When the splitting of surface-bound TaF₅ into adsorbed TaF₄ and one fluorine adatom on the silicon-terminated (101̄2) face of TaSi₂ precovered with 17.7 tantalum atoms per square nanometer (1.53 nm² cell) is calculated with harmonic transition-state theory on rev-vdW-DF2 (remark: this method missed its lab check on clean surfaces' barriers; the layer has a lower arrangement that the search missed; the surface itself rearranges; a lower path, on which other bonds change too, may exist; may be too fast, as any rise to the separated fragments isn't counted), the reactive sticking coefficient at 300 °C (log10) is 0.0. When the surface reaction Si₂Cl₆(ads) → 2 SiCl₃(ads) on Si-terminated C54-TiSi₂(111) with 3.7 CH₃CH(CH₃)O per nm² coadsorbed (1.36 nm² cell) is calculated with harmonic transition-state theory on r2SCAN+rVV10//rev-vdW-DF2 (remark: the same calculation in rev-vdW-DF2 missed its lab check on clean surfaces' barriers; the barrier may be too high, as the path starts above the reactants' lowest state; the surface itself rearranges; the layer rearranges into a higher form than its reference, and a lower one may exist; only an estimate, as no saddle converged; may be too fast, as any rise to the separated fragments isn't counted), the log10 of the reactive sticking coefficient at 300 °C, neglecting site blocking by the layer is -17.4. When the loss of one H atom from adsorbed CH₃OH to the Ir(211) surface, leaving CH₃O* and H*, at a CH₂CHCH₂ precoverage of 1.8 per nm² (1.09 nm² cell) is calculated with harmonic transition-state theory on RPBE//rev-vdW-DF2 (remark: any barrier to entering the layer is left out), the log10 of the reactive sticking coefficient at 300 °C, neglecting site blocking by the layer is -6.8. When the reaction HI* → H* + I* on Mo(110) precovered with 2.3 acac per nm² (1.75 nm² cell, acac: acetylacetonate) is calculated with harmonic transition-state theory on RPBE//rev-vdW-DF2 (remark: the layer has a lower arrangement that the search missed; any barrier to entering the layer is left out; the saddle is mainly another motion than the bond's breaking), the log10 of the reactive sticking coefficient at 300 °C, neglecting site blocking by the layer is -10.1.